DFT results

r2SCAN predicts that monoclinic RuSb2Te in P2_1/c, monoclinic has a formation energy of -0.31 eV per atom. r2SCAN+rVV10, from the Fermi surface predicts that Hf3InH2 in Ama2 has a mean plasma frequency of 3.60 eV. r2SCAN gives monoclinic NaLaNb4O12 in Pm, monoclinic a formation energy of -3.02 eV per atom. r2SCAN gives Ho2MgZrAs4 in P4/mmm a volume of 22.4 Å³ per atom. r2SCAN predicts that PaNi5 in F-43m has a net magnetic moment of 0.15 μB per atom. r2SCAN, harmonic gives orthorhombic YbMgGe in Pnma, orthorhombic a ratio of the lowest phonon gap's upper edge to its lower (1 if there is no gap) by r2SCAN of 1.2, a top of the phonon spectrum by r2SCAN of 265 cm⁻¹, a lowest optical phonon at Γ (negative if imaginary) by r2SCAN of 66 cm⁻¹, a mean frequency of Ge's vibrations by r2SCAN of 137 cm⁻¹, a root-mean-square displacement of Ge along one axis at 298 K by r2SCAN of 0.089 Å and a root-mean-square displacement of Ge along one axis at 0 K by r2SCAN of 0.0433 Å. r2SCAN predicts that LaMgCu in P-62m has a density of 5.25 g/cm³, an energy above competing phases of 9 meV/atom, a cohesive energy of 3.34 eV/atom and a states at Fermi level of 0.90 per eV per atom. r2SCAN, static, by perturbation theory gives hexagonal In2AsP3O12 in P6_3, hexagonal a powder-averaged static d of 0.36 pm/V and a largest static d for like polarisations of 0.38 pm/V. r2SCAN gives orthorhombic ReAl3 in Immm, orthorhombic a formation energy of -0.21 eV per atom. PBEsol with the coupling to phonons gives YGe2 in Cmcm a Sommerfeld coefficient γ of 4.57 mJ/(mol K²). r2SCAN gives trigonal BCN in P3m1, trigonal (remark: without LO-TO splitting) a highest zone-center phonon frequency of 1274 cm⁻¹. r2SCAN+rVV10 predicts that monoclinic ordered Hf0.5Zr0.5Se0.5S2.5 in Pm, monoclinic (remark: or more) has an electron mass in the heaviest direction of 50 mₑ and a hole mass in the heaviest direction of 50 mₑ. r2SCAN gives tetragonal Rh3PtP2 in P-4m2, tetragonal a formation energy of -0.76 eV per atom. DD-r2SCANH with spin-orbit coupling predicts that tetragonal Sr4H4I3Br in P4mm, tetragonal has a computed band gap of 5.11 eV. r2SCAN+rVV10 gives tetragonal Cd5Sb2Br4 in I-4, tetragonal a computed band gap of 1.22 eV. r2SCAN predicts that RbLa2CuTeS3 in Cmcm has a net magnetic moment of 0.00 μB per atom.